Simulation summary

[an optimally tuned hybrid (PBE-based, with a spin-orbit correction)] In2ICl [R-3m, No. 166]: theoretical direct–fundamental bandgap difference (optimally tuned hybrid functional) = 0.21 eV
[an optimally tuned hybrid (PBE-based, with a spin-orbit correction)] BaBr2F [C2/m, No. 12]: theoretical direct–fundamental bandgap difference (optimally tuned hybrid functional) = 0.13 eV
[an optimally tuned hybrid (PBE-based, with a spin-orbit correction)] CdSiTeO6 [P312, No. 149]: theoretical direct–fundamental bandgap difference (optimally tuned hybrid functional) = 0.48 eV
[an optimally tuned hybrid (PBE-based, with a spin-orbit correction)] CaGeS2 [P21/m]: theoretical direct–fundamental bandgap difference (optimally tuned hybrid functional) = 0.00 eV
[an optimally tuned hybrid (PBE-based, with a spin-orbit correction)] caesium dichloroiodide (CsICl2) [R-3m, No. 166]: theoretical direct–fundamental bandgap difference (optimally tuned hybrid functional) = 0.25 eV
[an optimally tuned hybrid (PBE-based, with a spin-orbit correction)] Be2BrF3 [P21, No. 4]: theoretical direct–fundamental bandgap difference (optimally tuned hybrid functional) = 0.08 eV
[an optimally tuned hybrid (PBE-based, with a spin-orbit correction)] spinel ZnSc2S4: theoretical direct–fundamental bandgap difference (optimally tuned hybrid functional) = 0.00 eV
[an optimally tuned hybrid (PBE-based, with a spin-orbit correction)] indium(II) sulfide (InS) [Pbca, No. 61]: theoretical direct–fundamental bandgap difference (optimally tuned hybrid functional) = 0.18 eV
[an optimally tuned hybrid (PBE-based, with a spin-orbit correction)] LiCuO2 [P21/c, No. 14]: theoretical direct–fundamental bandgap difference (optimally tuned hybrid functional) = 0.05 eV
[an optimally tuned hybrid (PBE-based, with a spin-orbit correction)] double perovskite Sr2AlSbO6: theoretical direct–fundamental bandgap difference (optimally tuned hybrid functional) = 0.00 eV
[an optimally tuned hybrid (PBE-based, with a spin-orbit correction)] CsK2As7P4 [P1, No. 1]: theoretical direct–fundamental bandgap difference (optimally tuned hybrid functional) = 0.09 eV
[an optimally tuned hybrid (PBE-based, with a spin-orbit correction)] silver bismuth disulfide (AgBiS2) [Fd-3m, No. 227]: theoretical direct–fundamental bandgap difference (optimally tuned hybrid functional) = 0.65 eV
[an optimally tuned hybrid (PBE-based, with a spin-orbit correction)] BiScKr2F6 [Fm-3m]: theoretical direct–fundamental bandgap difference (optimally tuned hybrid functional) = 0.00 eV
[an optimally tuned hybrid (PBE-based, with a spin-orbit correction)] double perovskite caesium silver indium bromide: theoretical direct–fundamental bandgap difference (optimally tuned hybrid functional) = 0.00 eV
[an optimally tuned hybrid (PBE-based, with a spin-orbit correction)] BeGeN2 [Pmc21, No. 26]: theoretical direct–fundamental bandgap difference (optimally tuned hybrid functional) = 0.00 eV
[an optimally tuned hybrid (PBE-based, with a spin-orbit correction)] mercury(I) tungstate (Hg2WO4) [C2/c, No. 15]: theoretical direct–fundamental bandgap difference (optimally tuned hybrid functional) = 0.14 eV